Calculated properties

formula, space group, case, experiment, theory, result
MoTaN2, P-6m2, -, -, PET-OMat-S (machine-learned potential), incompressibility 354 GPa
NaN3, R-3m, +1% uniaxial strain along [11-20], "unstrained NaN3 (F5_1, trigonal, R-3m): a = 3.646, c = 15.214 Å; unstrained NaN3 (hexagonal, R-3m): density 1.846 g/cm³ (293 K)", PBEsol, c-axis length 15.24 angstrom; volumetric mass density 1.844 g/cc; average nearest-neighbor distance 1.512 angstrom
AlCu2Pt, Fm-3m, -, -, MACE-MPA-0 (machine-learned potential), average volume per atom 13.5 Å3/atom
rock-salt SrSe, Fm-3m, -, -, MS2, electron band mass 0.40 m₀
L12 PdCu3, Pm-3m, +0.8% biaxial strain in the (001) plane, -, r2SCAN, lowest q = 0 optical phonon frequency ν_opt (minus sign if imaginary) 143.7 cm⁻¹
Au4Sc, I4/m, -, -, vdW-DF-C09, DOS within ~0.2 eV of E_F 0.282 states/eV per atom
2H-SiC, -, +3% biaxial strain in the (0001) plane, -, EDIP (force field), ΔE vs. the undeformed cell 28.38 meV/atom; mean in-plane normal stress in the tension-positive convention 14.07 GPa
PtS, P42/mmc, "-4.5% biaxial strain in the (001) plane, other dimensions held", -, PBE, ΔE vs. the undeformed cell 66.76 meV/atom; mean in-plane normal stress in the tension-positive convention -13.55 GPa